lone bismuth adatom on suspended monolayer 1H-MoTe2 with one oxygen dopant replacing an Te atom of the upper face, where it lands from below; r2SCAN+rVV10; QB(Bi) 0.08 e; Bi magnetic moment (Hirshfeld) 2.38 μ_B; N↑ − N↓ 3 μ_B; minimum Bi–Te separation 3.58 Å
amorphous W4N with one W atom replaced by Bi, mean over sites; DFT (r2SCAN) (remark: a learned potential made the glass); QB(Bi) -0.26 e; Bader atomic volume of Bi 20.6 Å^3; μ(Bi) 0 μ_B; separation of the bismuth atom from its closest neighbor 2.66 Å